{"formula": "the aqueous oxidation of the Si-Si bond of Si(SiH3)(OH)2-SiH3 (a cluster model of silicon) by HO2⁻", "case": "1 further explicit water, etchant at 1 mol/L, multistep oxidation", "xc": "ωB97M-V/SMD//B3LYP-D4", "remark": "this method missed its lab check; no saddle was found, so a constrained structure stands in for it; with so few waters the separated reactants lie too high, so the etchant seems too reactive", "Gibbs free energy change at 25 °C from the separated reactants to transition state 1 (Si-O bond-forming step) [kJ mol⁻¹]": 12.1}
{"formula": "OH-terminated amorphous SiO2 (4.1 OH nm⁻²)", "case": "band of the antisymmetric deformation of CH3 bonded to N (mixed with the antisymmetric deformation of CH3 bonded to C; scissor of CH2 bonded to C and N; 4 modes per cell) at the reacting site before the step (O)2Hf(NEtMe)2* + H2O → (O)2Hf(NEtMe)(OH)* + HNEtMe (earlier: Hf(NEtMe)4 binds at O-H and loses NEtMe as HNEtMe, then the grafted group loses NEtMe as HNEtMe to another O-H), A_cell = 1.5 nm²", "xc": "r2SCAN+rVV10", "remark": "such values missed their lab check in r2SCAN+rVV10; one small patch, and a learned potential made the glass", "harmonic wavenumber of the lowest mode in the band [cm⁻¹]": 1463, "upper end of the band's harmonic frequency range [cm⁻¹]": 1494, "harmonic vibrational wavenumber for light polarised along the surface normal [cm⁻¹]": 1470, "harmonic wavenumber for an electric field parallel to the surface [cm⁻¹]": 1481}
{"formula": "amorphous HfO2 with 6.7 OH per nm²", "case": "C atom (in a molecule with no bond to the surface; bonded to H, C and S; one of 2 alike) of intact adsorbed thiophene, coverage 0.84 per nm²", "xc": "r2SCAN ΔSCF on r2SCAN+rVV10 geometries", "remark": "not checked against measurements; one small patch, and a learned potential made the glass", "core-level C 1s binding-energy shift (relative to C bonded to H, C and S in gaseous thiophene) [eV]": -1.09, "initial-state part of the C 1s shift (relative to C bonded to H, C and S in gaseous thiophene) [eV]": 0.15, "final-state (screening) part of the C 1s shift (relative to C bonded to H, C and S in gaseous thiophene) [eV]": -1.24}
{"formula": "dissociation of adsorbed Si2H6 into adsorbed SiH3SiH2 and H on F-covered, Si-terminated tetragonal MoSi2(112) (16.9 F nm⁻²)", "case": "lateral cell area: 1.24 nm²", "xc": "harmonic transition-state theory on rev-vdW-DF2", "remark": "this method missed its lab check on clean surfaces' barriers; the layer has a lower arrangement that the search missed; the surface itself rearranges; the layer rearranges into a higher form than its reference, and a lower one may exist; may include a further rebuilding of the surface", "log₁₀ of the reaction probability per gas-surface collision at 300 °C, without blocking by the layer": -12.5}
{"formula": "single gas-phase pair of neutral Re and Os atoms", "case": "lowest electronic state found, unrestricted calculation", "xc": "scalar-relativistic r2SCAN", "net number of unpaired spins at a separation of 1.6 Å": 3, "net number of unpaired spins at a separation of 1.8 Å": 3, "net number of unpaired spins at a separation of 2 Å": 3}
{"formula": "reaction HI* → H* + I* on Ir(111) precovered with 1.9 hfac per nm²", "case": "1.61 nm² cell, hfac: hexafluoroacetylacetonate", "xc": "optB88-vdW//rev-vdW-DF2", "remark": "the same calculation in rev-vdW-DF2 missed its lab check on clean surfaces' barriers; the saddle is mainly another motion than the bond's breaking", "energy barrier for the surface reaction from the adsorbed initial state [eV]": 0.08, "transition-state energy relative to the separately adsorbed products [eV]": 1.58}
{"formula": "H-terminated Ge(110) (one H per surface Ge atom)", "case": "etch step (*Ge)(*GeH)2GeBr + H2O(g) → (*Ge)(*GeH)GeBr(OH) + *GeH2 (H2O breaking the Ge-Ge chain bond), 1.36 nm² slab model", "xc": "r2SCAN+rVV10", "ΔZPE‡ (relative to the adsorbed state) [eV]": -0.11, "ΔE_ZPE of the transition state vs. separated reactants [eV]": -0.07, "change in zero-point energy upon adsorption, before reaction [eV]": 0.04, "ZPE correction to the reaction energy (separated reactants → product) [eV]": 0.01}
{"formula": "a-GaZnO (Ga:Zn = 1:1)", "case": "O atom (neighbours Ga at 1.85 Å (which has 4 O), Zn at 1.94 Å (4 O), Zn at 1.98 Å (4 O), Zn at 2.27 Å (3 O); 4.71 Å from the defect) at an O vacancy holding one H (charge 0; as H on metal; the missing O was bonded to 1 Ga and 3 Zn; nearest metals Zn at 1.9 Å, Zn at 2.1 Å, Ga at 2.1 Å, Zn at 3.0 Å and Ga at 3.3 Å)", "xc": "LAK on r2SCAN geometries", "remark": "not checked against measurements; a learned potential made the glass; the structure isn't a minimum in HSE06; it may ionize in a larger cell; this form is never the stable one in HSE06", "isotropic hyperfine interaction constant of the ¹⁷O nucleus [MHz]": -111, "¹⁷O hyperfine principal value (smallest in magnitude) [MHz]": -105, "principal value of A(¹⁷O) with the second-largest magnitude [MHz]": -105, "largest-magnitude principal value of the ¹⁷O hyperfine tensor [MHz]": -124}
{"formula": "pyridine adsorbed on bare Au(111)", "case": "coverage 0.86 per nm², intact", "xc": "vdW-DF2", "remark": "the same calculation in r2SCAN+rVV10 missed its lab check; the real surface's reconstruction is left out", "adsorption energy (negative if bound) [eV]": -0.60}
{"formula": "NbN", "sg": "No. 187", "case": "Pd-on-Nb substitution, rich limits from the elemental reference phases or the onset of spontaneous vacancy formation, neglecting secondary compound phases", "xc": "PBEsol on r2SCAN geometries", "remark": "not checked against measurements", "defect formation energy of dissolved Pd, Nb-rich chemical potentials, bulk Pd reference [eV]": 3.85, "defect formation energy of dissolved Pd, N-rich chemical potentials, bulk Pd reference [eV]": 1.19}
{"formula": "ZrO2", "sg": "Pca21", "case": "interstitial Cr", "xc": "HSE06", "remark": "this charge state isn't settled", "distance between Cr and its nearest neighbor O in the -2 charge state [angstrom]": 2.00}
{"formula": "hafnon (HfSiO4)", "case": "La–P complex (La_Hf–P_Si), charge -1, spin 1/2, about C1 symmetry, nucleus: P with 4 O at 1.58 to 1.68 Å, part of the defect and with the most spin", "xc": "HSE06", "remark": "this charge is never the stable one", "spin density integrated over the atom's Voronoi cell [electrons]": 0.486, "N_s↑ − N_s↓ in the atom's PAW sphere [electrons]": 0.125, "net p-electron spin within the atom's projector augmented-wave sphere [electrons]": 0.171, "d contribution to the site's PAW-sphere spin magnetisation [electrons]": 0.047}
{"formula": "gaseous Si(nPr)Cl", "case": "name: chloro(propyl)silicon", "xc": "binary-encounter-Bethe (BEB) theory on G0W0 levels//ωB97X-D3(BJ)", "remark": "not checked against measurements", "total EI cross section (70 eV) [Å²]": 16.0, "total EI cross section (100 eV) [Å²]": 15.2, "total EI cross section (200 eV) [Å²]": 11.6, "total EI cross section (500 eV) [Å²]": 6.62, "total EI cross section (1000 eV) [Å²]": 3.96}
{"formula": "pristine AlN(10-10)", "case": "C atom (in C6H18N3Ti; bonded to 3 H and N; C-N 1.46 Å) of the adsorbed product of the step Ti(NMe2)4 → Ti(NMe2)3* + NMe2*, adsorbate coverage of 1.08 per nm²", "xc": "r2SCAN on r2SCAN+rVV10 geometries", "remark": "the product may have lower forms", "C Bader charge (ground state) [e]": 0.33, "net Bader charge of the core-ionized carbon atom, core-hole charge included [e]": -0.79, "Bader electrons gained by the adsorbate upon core-hole creation (overestimates the charge transfer)": 0.19}
{"formula": "a-InGaO (In:Ga = 1:2)", "case": "O atom (bonded to 2 In and 1 Ga at 1.89 to 2.13 Å), non-defective cell, melt-quench realization 5", "xc": "r2SCAN", "remark": "such values missed their lab check; a learned potential made the glass", "electric quadrupole coupling constant C_Q of the O-17 nucleus [MHz]": 4.27, "asymmetry parameter η of the electric field gradient tensor": 0.12}
{"formula": "adsorbate-free Cu (111) facet", "case": "F atom (bonded to Si; one of 3 alike) of intact adsorbed SiF3, adsorbate coverage of 1.14 per nm²", "xc": "r2SCAN ΔSCF on r2SCAN+rVV10 geometries", "remark": "its lab check passed, but had no case like this", "F 1s BE (vs. E_F, one-point calibration to experiment) [eV]": 685.54}
{"formula": "a-InZnO (In:Zn = 1:3)", "case": "Zn atom (bonded to 4 O; 3.89 Å from the defect) at interstitial H (charge -1; as H on metal; nearest metals Zn at 1.6 Å, Zn at 1.7 Å, In at 3.0 Å, Zn at 3.0 Å and In at 3.1 Å)", "xc": "HSE06 on r2SCAN geometries", "remark": "such values missed their lab check; a learned potential made the glass; the structure isn't a minimum in HSE06; usually not the lowest form at this charge", "zinc-67 quadrupolar coupling C_Q [MHz]": -18.2}
{"formula": "zinc-blende GaP", "sg": "F-43m", "case": "Ag on Ga's site", "xc": "DD-RSH-CAM", "remark": "a further charge may be stable", "highest stable defect charge state [e]": 0.00, "lowest stable defect charge state [e]": -2}
{"formula": "hexagonal GaN", "case": "Al–B complex (Al_Ga–B_Ga), charge +1, spin 1/2, about Cs symmetry, nucleus: N with 4 Ga at 1.95 Å, 2.98 Å from the atom with the most spin, mean of 2 alike", "xc": "HSE06", "principal component of A(¹⁴N) with the smallest absolute value [MHz]": 1.43, "nitrogen-14 hyperfine interaction tensor eigenvalue with the middle absolute value [MHz]": 1.47, "largest-magnitude principal value of the ¹⁴N hyperfine tensor [MHz]": 8.62, "core-polarization contribution to the ¹⁴N isotropic hyperfine coupling constant [MHz]": -2.28}
{"formula": "rutile SnO2", "case": "N–Zn complex (N_O–Zn_Sn), charge +3, C1 symmetry, local vibrational mode: the 3rd highest of 3", "xc": "r2SCAN", "remark": "may lie within the host's longitudinal optical band", "fractional contribution to the kinetic energy of the mode from one oxygen atom located 1.26 Å from the defect nitrogen": 0.43, "fractional contribution to the kinetic energy of the mode from one oxygen atom located 1.27 Å from the defect nitrogen": 0.41, "fractional contribution of the defect's nitrogen atom to the kinetic energy of the mode": 0.15}
{"formula": "a-GaZnO (Ga:Zn = 2:1)", "case": "O atom (bonded to 3 Ga; 3.72 Å from the defect) at interstitial H (charge +1; as a hydroxyl; nearest metals Ga at 2.4 Å, Zn at 2.5 Å, Ga at 2.6 Å, Ga at 3.0 Å and Ga at 3.1 Å)", "xc": "r2SCAN", "remark": "not checked against measurements; a learned potential made the glass; without the cell's charged background, about 0.2 eV higher per unit of positive charge; with the core hole its sign may differ", "initial-state ΔBE(O 1s) vs. the O mean in the defect-free film [eV]": 0.50, "initial-state contribution to the O 1s binding energy shift, referenced to the same atom with no defect present [eV]": 0.16}
{"formula": "regular Si-O bond near the interface of SiO2 on Si(001)", "case": "0.7 Å into the amorphous SiO2 from interface 1, total charge 0, reaction: among the atoms of Si-O + HF, a step that breaks F-H and forms Si-F and O-H", "xc": "r2SCAN", "remark": "one path at one site in one model; a more direct path may be much lower; the reactants have a lower arrangement; not checked against measurements", "E_a,fwd [eV]": 0.94}
{"formula": "Al(CH3O)Cl* → Al(CH3O)* + Cl* step on Al-terminated D0₂₃-ZrAl3(110)", "xc": "harmonic transition-state theory on RPBE//rev-vdW-DF2", "log10 of the forward rate constant in s⁻¹ at 200 °C": 4.8, "log10 of the forward rate constant in s⁻¹ at 300 °C": 6.2, "log10 of the forward rate constant in s⁻¹ at 400 °C": 7.1, "log10 of the reverse rate constant in s⁻¹ at 300 °C, per site at unit coverages": 11.3}
{"formula": "chlorine substituting for oxygen in amorphous InGaZnO4", "xc": "HSE06 (relaxed in HSE06)", "remark": "a learned potential made the glass; not checked against measurements; a lower hop is often missed; one hop doesn't show how mobile it is", "σ(E_a) over sites, lowest single hop of Cl, q = +1 [eV]": 0.88}